r²SCAN run on Al₂GaTa [I4/mmm] finished: bulk modulus = 145 GPa